Simulation summary

Q: What does LDA give for AuSnSb (Pmn21) (remark: doubtful: it includes the strain energy of another functional's geometry)?
A: The formation energy is -0.16 eV/atom.

Q: What does r2SCAN+D4 give for Cd$_3$HgS$_3$Se (Pm)?
A: The formation energy is -0.69 eV/atom.

Task: estimate the optB88-vdW result for SnZr$_2$S$_3$Se$_3$ (P3m1) (remark: doubtful: it includes the strain energy of another functional's geometry).
Answer: formation energy -1.19 eV/atom

Q: What does PBEsol give for InGaSTe (Pmn2$_1$)?
A: The formation energy is -0.37 eV/atom.